{"formula": "atomic nitrogen on the bare TaC(100) surface", "case": "θ = 0.78 nm⁻²", "xc": "rev-vdW-DF2", "length of the shortest adsorbate-to-surface N-Ta bond [Å]": 2.17}